First-principles data

| Formula | Space group | Theory | Result |
|---|---|---|---|
| triclinic Co3OF5 | P-1, #2 | r²SCAN+U | mean-field transition temperature TMF 337 K; Curie-Weiss temperature θCW -271 K |
| MnRh2Al3 | P4/mmm | DFT (r2SCAN) | Re εr at 633 nm wavelength 0.90; ε2 at 633 nm 17 |
| triclinic C24H20Br2O6 | P-1, #2 | r²SCAN+rVV10 shifted to the HSE06 gap | RI (long-wavelength limit) 1.86; ion-clamped dielectric constant 3.47; refractive index at 589 nm 1.98; static electronic birefringence 0.370; birefringence (λ = 589 nm) 0.472; absorption threshold for vertical transitions at α = 1 μm⁻¹ 2.73 eV |
| rhombohedral HgTl3Rb3F8 | R-3m, #166 | hybrid DFT (HSE06) | calculated E_gap 4.12 eV |
| orthorhombic C12H12N2O7 | P2_12_12, #18 | r²SCAN+rVV10 shifted to the HSE06 gap | real part of the refractive index for E ∥ a at 589 nm 1.91; refractive index n along [010] at λ = 589 nm 1.90; refractive index nc at 589 nm 1.55 |
| rhombohedral Ga2Mg3 | R-3c, #167 | DFT (r2SCAN) | CIE L* 92; a* value -3; CIE b* 0.00; chroma in the CIE L*a*b* colour space 3 |
| orthorhombic Ga2NbTa | Pmc2_1, #26 | DFT (r2SCAN) | ωp 2.79 eV; √⟨v_F²⟩ 5.25 ×10⁵ m/s; product of electrical resistivity ρ and carrier mean free path λ 34.0 ×10⁻¹⁶ Ω m²; ħω_p,min 2.37 eV; highest plasma frequency ωp in any direction 3.04 eV; resistivity scaling figure of merit ρλ for the best axis 29.7 ×10⁻¹⁶ Ω m² |
| monoclinic Cu2SrK2Cl6 | C2/m, #12 | r²SCAN+rVV10 | E_f -1.80 eV per atom |
| orthorhombic CrSmS3 | Pnma, #62 | DFT (r2SCAN) | electron DOS mass mde 0.53 m0; effective conduction band density of states (300 K) 9.6e+18 cm^-3; energy offset of the next same-spin conduction band 0.40 eV; effective mass of holes 0.57 m0; hole DOS effective mass 0.72 m0; hole effective density of states (Nv) at room temperature 1.5e+19 cm^-3 |
| orthorhombic Sc3Y5 | Cmmm, #65 | DFT (r2SCAN) | D(EF) 1.31 per eV per atom |
| tetragonal Ru2FeZr3 | P4/mmm, #123 | DFT (r2SCAN) | average QTAIM atomic volume of Zr 13.5 Å³; average QTAIM atomic volume of Fe 18.1 Å³; average QTAIM atomic volume of Ru 21.6 Å³ |
| monoclinic Pd3Sr2O8 | C2/m, #12 | DFT (r2SCAN) | K/μ 2.94; longitudinal wave velocity 5.52 km s⁻¹; transverse elastic wave velocity vt 2.67 km s⁻¹; Debye sound velocity vD 3.00 km s⁻¹; Debye temperature 373 K; theoretical minimum κL 1.1 W/(m K) |
| orthorhombic IrCoFe6 | Cmmm, #65 | DFT (r2SCAN) | volume-specific absorption cross-section σ_abs/V of a small sphere in H₂O (400–700 nm) 14 μm²/μm³; volume-specific absorption cross-section σ_abs/V of a small sphere in H₂O (700–1350 nm) 5.0 μm²/μm³ |
| rhombohedral GaIn3Rh3 | R-3m, #166 | DFT (r2SCAN) | Rh–Ga nearest-neighbor distance 2.70 Å; Rh–In nearest-neighbor distance 2.70 Å |
| monoclinic Fe3MgP2 | C2/m, #12 | DFT (r2SCAN) | D(EF) 0.35 per eV per atom |
| orthorhombic CuRh2Ba2 | Immm, #71 | DFT (r2SCAN) | average interband dielectric loss factor ε″ over the 800–2500 nm band 22 |